DFT results

When Sc3Cu2Ga2 in Immm is calculated with DFT (r2SCAN), the log moment slope with log volume is -1.70 and the hydrostatic bulk modulus is 89.4 GPa.